Calculations on a neutral Ca self-interstitial (Ca_{i}) in Ca3Mg4 (space group P63/m, hexagonal) (28 atoms per supercell) with r2SCAN+D3(BJ)-ATM yield a density of states within about 0.4 eV of the Fermi level of 0.707 states/eV per atom.

Calculations on the (11-20) InGaF6 surface (space group R-3, rhombohedral) (5.2 Å thick film) with DFT-r2SCAN yield a surface energy of 0.83 J/m².

With DFT-HSE06, we obtain for the (001) Ba2PbF6 surface (space group Immm, orthorhombic) (12.8 Å thick film) an ionization energy of 6.24 eV.

With DFT-r2SCAN, we obtain for a neutral Li vacancy (VLi) (site 1 of 2) in Li3UO4 (space group I4/mmm, tetragonal) (40 atoms per supercell) a net spin moment of the cell of 4 μB and a largest spin moment on one atom of 0.995 μB.

With DFT-HSE06, we obtain for the (010) Y3Sc2InN6 surface (space group Cmmm, orthorhombic) (14.2 Å thick film) an electron affinity of 2.52 eV.

Calculations on the (10-10) BaPd2Au surface (space group R-3m, rhombohedral) (8.0 Å thick film) with DFT-HSE06 yield a density of states within about 0.2 eV of the Fermi level of 0.340 states/eV per atom.

With DFT (LDA), we obtain for the (001) surface of TiMnO4 (space group P2/c) (4.9 Å film) (remark: not the ground state) a magnetic moment of 0.50 μB per atom.

Calculations on the (10-10) Sc3Pd2Zn3 surface (space group P-62m, hexagonal) (17.9 Å thick film) with HISS+SOC yield a calculated band gap of 0.00 eV.